## MoPt2-type Ni2V, (001) face, 11.3 Å film
GGA-PBE results
work function φ: 4.91 eV

## rhombohedral HfTiCN (space group R3m)
r²SCAN results
average DOS within approximately ±0.4 eV of the Fermi level: 0.274 states/eV per atom

## orthorhombic IrTiSi (space group Pnma), (010) face, 3.8 Å film
DFT-LDA results
average DOS within approximately ±0.2 eV of the Fermi level: 0.895 states/eV per atom

## cubic Al (space group Fm-3m), (311) face, 3.6 Å film
WC results
average DOS within approximately ±0.2 eV of the Fermi level: 0.637 states/eV per atom